At the r²SCAN level, the Σ3 (111)[1$\bar{1}$0] symmetric tilt CSL boundary in CsCl-type NiAl with Ni substituted by Mo (one impurity atom per 0.57 nm²) (remark: not checked against measurements; the fracture surfaces are metastable) shows a free surface segregation energy E$_{seg}$ (bulk NiAl substitutional reference, solute in its lowest-energy site on either fracture surface, exothermic negative) of -0.35 eV.